Simulation summary

Formula, Space group, System, Functional, Remark, Result
τ-Al3B6Ni20(111) surface, -, -, the study of adsorption in HSE06 (starting from r2SCAN's structures), -, hybrid-DFT (HSE06) adsorption energy for *Cl -1.686 eV
NiSb9Zr5(001) surface, No. 85, slab: large, the study of adsorption in HSE06 (starting from r2SCAN's structures), -, hybrid-DFT (HSE06) adsorption energy for *Cl -0.57 eV
GaLiMg6(100) surface, No. 38, -, the study of adsorption in HSE06 (starting from r2SCAN's structures), on one of two sides that nearly tie, hybrid-DFT (HSE06) adsorption energy for *Cl -1.963 eV
Ti4ZnN2, Cmcm, (130) surface, the study of adsorption in HSE06 (starting from r2SCAN's structures), -, hybrid-DFT (HSE06) adsorption energy for *Cl -2.588 eV
Zr2Al3C4, P63/mmc, (0001) surface, the study of adsorption in HSE06 (starting from r2SCAN's structures), -, hybrid-DFT (HSE06) adsorption energy for *Cl -2.38 eV; E_ads of NH3 (HSE06) -1.19 eV; HSE06 adsorption energy difference E_ads(Cl) − E_ads(NH3) -1.19 eV